Calculated properties

Q: What does r2SCAN meta-GGA give for In$_{5}$AlP$_{6}$ (Cm) (-1.5% uniaxial strain parallel to [001])?
A: The CBM effective mass is 0.11 m₀.

Task: estimate the DFT (PBEsol) result for SrAl$_{2}$SnO$_{6}$ (R32).
Answer: CBM effective mass 0.26 m₀

Q: What does DFT (PBEsol) give for ordered Hf$_{0.25}$Ti$_{0.75}$O$_{2}$ (C222)?
A: The CBM effective mass is 0.66 m₀.

Q: What does DFT-LDA give for BaBiO2Cl (Cmcm) (remark: doubtful)?
A: The CBM effective mass is 0.85 m₀.

Q: What does r2SCAN meta-GGA give for Li$_{8}$MnO$_{6}$ (R$\bar{3}$) (at 2.5 GPa)?
A: The CBM effective mass is 3.05 m₀.

Task: estimate the r2SCAN meta-GGA result for PbZnO2 (P4/nmm).
Answer: CBM effective mass 0.29 m₀

Task: estimate the PBE+D3 result for Cd$_{6}$S$_{2}$Se$_{3}$Te (P31m).
Answer: CBM effective mass 0.08 m₀

Q: What does AM05 give for Cs$_{2}$TlBiF$_{6}$ (Fm$\bar{3}$m)?
A: The CBM effective mass is 0.48 m₀.